{"compound": "Cl6K2Pu", "space_group": "P-1", "method": "r²SCAN+rVV10", "effective density of valence states at 300 K [per cm³]": 3.6e+20, "distance to the next valence band of its spin [eV]": 0.19, "distance to the valence top of the other spin [eV]": 0.83}
{"compound": "Ce3K3PaS8", "space_group": "R-3m", "method": "r²SCAN+rVV10", "effective density of valence states at 300 K [per cm³]": 5.6e+20, "distance to the next valence band of its spin [eV]": 0.24, "distance to the valence top of the other spin [eV]": 2.44}
{"compound": "Fe3CrV2(PO4)6", "space_group": "P1", "method": "r²SCAN+U", "effective density of valence states at 300 K [per cm³]": 5.3e+20, "distance to the next valence band of its spin [eV]": 0.01, "distance to the valence top of the other spin [eV]": 0.33}
{"compound": "CrO6PuTl", "space_group": "P-31c", "method": "r²SCAN", "effective density of valence states at 300 K [per cm³]": 2e+20, "distance to the next valence band of its spin [eV]": 0.00, "distance to the valence top of the other spin [eV]": 1.41}
{"compound": "K4MgO12Pu3", "space_group": "Im-3m", "method": "r²SCAN", "effective density of valence states at 300 K [per cm³]": 3.1e+19, "distance to the next valence band of its spin [eV]": 0.28, "distance to the valence top of the other spin [eV]": 1.46}
{"compound": "GdICl2", "space_group": "C2/m", "method": "r²SCAN+rVV10", "effective density of valence states at 300 K [per cm³]": 6.3e+20, "distance to the next valence band of its spin [eV]": 0.01}
{"compound": "CrH2O6Pu", "space_group": "P-1", "method": "r²SCAN", "effective density of valence states at 300 K [per cm³]": 2e+19, "distance to the next valence band of its spin [eV]": 0.63, "distance to the valence top of the other spin [eV]": 1.15}
{"compound": "F9MnPb2Rb3", "space_group": "P-3m1", "method": "r²SCAN+U", "effective density of valence states at 300 K [per cm³]": 1.2e+20, "distance to the next valence band of its spin [eV]": 0.24, "distance to the valence top of the other spin [eV]": 1.26}
{"compound": "Br6CrIn2Sn", "space_group": "P-1", "method": "r²SCAN+U+rVV10", "effective density of valence states at 300 K [per cm³]": 2.4e+20, "distance to the next valence band of its spin [eV]": 0.10, "distance to the valence top of the other spin [eV]": 0.21}
{"compound": "BiGdO8V2", "space_group": "I-4m2", "method": "r²SCAN", "effective density of valence states at 300 K [per cm³]": 8.2e+19, "distance to the next valence band of its spin [eV]": 0.48, "distance to the valence top of the other spin [eV]": 0.01}
{"compound": "Cl6GaSnTi", "space_group": "C2", "method": "r²SCAN+U+rVV10", "effective density of valence states at 300 K [per cm³]": 4.4e+19, "distance to the next valence band of its spin [eV]": 1.00, "distance to the valence top of the other spin [eV]": 0.62}
{"compound": "Ba2CaNi3F12", "space_group": "R-3m", "method": "r²SCAN+U", "effective density of valence states at 300 K [per cm³]": 1.2e+20, "distance to the next valence band of its spin [eV]": 0.14, "distance to the valence top of the other spin [eV]": 0.17}
{"compound": "Br5CeY", "space_group": "P2_1/m", "method": "r²SCAN+rVV10", "effective density of valence states at 300 K [per cm³]": 3.1e+20, "distance to the next valence band of its spin [eV]": 0.00}
{"compound": "Na6MnF8", "space_group": "Fm-3m", "method": "r²SCAN+U", "effective density of valence states at 300 K [per cm³]": 2e+21, "distance to the next valence band of its spin [eV]": 0.00}
{"compound": "MgFeSnF6", "space_group": "C2", "method": "r²SCAN+U", "effective density of valence states at 300 K [per cm³]": 6.7e+20, "distance to the next valence band of its spin [eV]": 1.15, "distance to the valence top of the other spin [eV]": 0.90}
{"compound": "BaCuNpSe3", "space_group": "P2_1/m", "method": "r²SCAN+rVV10", "effective density of valence states at 300 K [per cm³]": 2.7e+19, "distance to the next valence band of its spin [eV]": 0.00, "distance to the valence top of the other spin [eV]": 1.05}
{"compound": "Cl8KNpSr2", "space_group": "Pmmm", "method": "r²SCAN+rVV10", "effective density of valence states at 300 K [per cm³]": 5.4e+20, "distance to the next valence band of its spin [eV]": 0.09, "distance to the valence top of the other spin [eV]": 1.55}
{"compound": "LiAgMnCl6", "space_group": "P-31c", "method": "r²SCAN+U", "effective density of valence states at 300 K [per cm³]": 8.4e+19, "distance to the next valence band of its spin [eV]": 0.00, "distance to the valence top of the other spin [eV]": 0.14}
{"compound": "FrHgPuSe3", "space_group": "Cmcm", "method": "r²SCAN+rVV10", "effective density of valence states at 300 K [per cm³]": 2.6e+19, "distance to the next valence band of its spin [eV]": 0.05, "distance to the valence top of the other spin [eV]": 1.17}
{"compound": "Ba3S4Se3V2", "space_group": "P6_3", "method": "r²SCAN+rVV10", "effective density of valence states at 300 K [per cm³]": 1.8e+20, "distance to the next valence band of its spin [eV]": 0.00, "distance to the valence top of the other spin [eV]": 0.81}
{"compound": "F6GdK2Rb", "space_group": "C2/m", "method": "r²SCAN", "effective density of valence states at 300 K [per cm³]": 2.4e+21, "distance to the next valence band of its spin [eV]": 0.00, "distance to the valence top of the other spin [eV]": 0.78}
{"compound": "Co2Li3Ni2O8", "space_group": "P-1", "method": "r²SCAN+U", "effective density of valence states at 300 K [per cm³]": 2.5e+19, "distance to the next valence band of its spin [eV]": 0.25, "distance to the valence top of the other spin [eV]": 1.04}
{"compound": "MgNd2O6Ru", "space_group": "P2_1/c", "method": "r²SCAN", "effective density of valence states at 300 K [per cm³]": 5.8e+20, "distance to the next valence band of its spin [eV]": 0.00, "distance to the valence top of the other spin [eV]": 0.47}
{"compound": "Li4Ni3O8Sn", "space_group": "C2/m", "method": "r²SCAN+U", "effective density of valence states at 300 K [per cm³]": 4.2e+19, "distance to the next valence band of its spin [eV]": 0.00, "distance to the valence top of the other spin [eV]": 0.88}